Simulation summary

Crystal, Space group, Case, Functional, Result
trigonal ZrPd2O6, P-31m, "Pd-site Ir, site fraction 1/6", LDA, theoretical largest gap near E_F 0.398 eV; theoretical energy gap between occupied and unoccupied states 0.000 eV
L12 TiCo3, Pm-3m, "Co-site Rh, site fraction 1/24", GGA-PBEsol, density of states N(E) averaged over approximately E_F ± 0.4 eV 1.339 states/eV per atom; spin polarisation of the electronic states near the Fermi level -13.61 %; total magnetic moment per cell 5.365 Bohr magnetons; largest local magnetic moment (spin contribution) 0.366 Bohr magnetons